Task: estimate the DFT (PBEsol) result for In$_{2}$GaAlO$_{6}$ [Cm] (+2% isotropic strain within the (001) plane) (remark: doubtful).
Answer: hole mass (harmonic mean over directions) 2.598 m_e

Q: What does DFT (PBE) give for Na$_{2}$TaNbO$_{6}$ [P4/mmm] (remark: doubtful)?
A: The hole mass (harmonic mean over directions) is 1.696 m_e.

Q: What does rev-vdW-DF2 give for MgSn$_{3}$O$_{4}$ [P4mm]?
A: The hole mass (harmonic mean over directions) is 0.938 m_e.

Task: estimate the PBE+D3(BJ) result for Al$_{2}$SeS [P$\bar{6}$m2].
Answer: hole mass (harmonic mean over directions) 0.513 m_e

Q: What does rSCAN give for Zr$_{3}$TiO$_{8}$ [Pmm2]?
A: The hole mass (harmonic mean over directions) is 1.603 m_e.

Q: What does AM05 give for MgPbHfTiO$_{6}$ [F$\bar{4}$3m] (remark: doubtful)?
A: The hole mass (harmonic mean over directions) is 1.636 m_e.

Q: What does DFT-LDA give for KLiTaNbO6 [R3] (remark: doubtful)?
A: The hole mass (harmonic mean over directions) is 2.421 m_e.

Q: What does DFT (PBE) give for orthorhombic CaHfO$_{3}$ [Pnma] (+1% isotropic strain within the (100) plane)?
A: The hole mass (harmonic mean over directions) is 0.883 m_e.

Task: estimate the r2SCAN+D3(BJ) result for BiGaO$_{3}$ [R$\bar{3}$c].
Answer: hole mass (harmonic mean over directions) 1.020 m_e

Task: estimate the DFT (PBE) result for thortveitite-type In2Ge2O7 [C2/m] (at 5 GPa).
Answer: hole mass (harmonic mean over directions) 1.178 m_e

Task: estimate the DFT (PBEsol) result for ZrSn$_{2}$S$_{6}$ [C2/m] (-0.75% isotropic strain within the (001) plane).
Answer: hole mass (harmonic mean over directions) 1.064 m_e

Q: What does r2SCAN meta-GGA give for Mg$_{2}$Ga$_{2}$O$_{5}$ [P2$_{1}$/m] (remark: doubtful)?
A: The hole mass (harmonic mean over directions) is 2.857 m_e.

Q: What does MS2 give for Cd$_{2}$Be$_{2}$S$_{3}$Se [Pmm2] (remark: doubtful)?
A: The hole mass (harmonic mean over directions) is 0.519 m_e.

Task: estimate the SCAN result for SnPbBr$_{4}$ [P2/m] (+1.8% shear deformation between [010] and [001]).
Answer: hole mass (harmonic mean over directions) 0.952 m_e

Task: estimate the DFT-LDA result for Mg$_{4}$TeSe$_{3}$ [R3m] ((0001) in-plane biaxial strain of -3%, no out-of-plane cell relaxation).
Answer: hole mass (harmonic mean over directions) 0.424 m_e, energy relative to the unstrained cell 17.34 meV/atom and mean in-plane stress, positive in tension -3.580 GPa

Q: What does revPBE give for Y2Si2O7 [P21/m] (+2% uniaxial strain along [100])?
A: The hole mass (harmonic mean over directions) is 4.555 m_e.

Task: estimate the SCAN result for Al$_{2}$CS [P3m1].
Answer: hole mass (harmonic mean over directions) 0.541 m_e

Q: What does DFT (PBEsol) give for Pb$_{2}$HfTiO$_{6}$ [P4/mmm]?
A: The hole mass (harmonic mean over directions) is 0.423 m_e.

Q: What does DFT (PBEsol) give for Ga$_{7}$P$_{4}$As$_{3}$ [R3]?
A: The hole mass (harmonic mean over directions) is 0.156 m_e, the shear modulus (Hill average) is 48.76 GPa, the Young's modulus (Hill average) is 121.1 GPa, the elastic constant C11 is 151.4 GPa and the elastic constant C12 is 46.11 GPa.

Task: estimate the DFT (PBEsol) result for InGa$_{4}$P$_{5}$ [R3m].
Answer: hole mass (harmonic mean over directions) 0.248 m_e

Task: estimate the revPBE result for Ga$_{6}$P$_{4}$SbAs [Pm].
Answer: hole mass (harmonic mean over directions) 0.181 m_e

Task: estimate the PBEsol+D3 result for K$_{4}$Na$_{4}$SiGe$_{3}$As$_{8}$ [C2].
Answer: hole mass (harmonic mean over directions) 1.331 m_e

Task: estimate the r2SCAN+rVV10 result for α-Hg$_{2}$MoO$_{4}$.
Answer: hole mass (harmonic mean over directions) 0.558 m_e

Q: What does DFT (PBE) give for Ta3NbO10 [Pm] (-3.6% biaxial strain in the (001) plane, other dimensions held)?
A: The hole mass (harmonic mean over directions) is 2.002 m_e.